Computed values

- am-SiO$_{2}$ with a surface concentration of 4.1 Si-CH$_{3}$ moieties per nm², surface Si atom (bonded to 2 O and C, and to C of the adsorbate; 1.8 Å below the adsorbate-free surface's top heavy atom) beside reacted GaMe3 (split into C2H6Ga (on O) and CH3 (on Si)), coverage 0.69 per nm²: r²SCAN+rVV10 (remark: one small patch, and a learned potential made the glass; other products may be lower) minimum bond distance r$_{min}$(Si–O) 1.64 Å, maximum bond distance r$_{max}$(Si–O) 1.66 Å, Si-C bond distance 1.86 Å, surface–adsorbate Si–C bond length 1.86 Å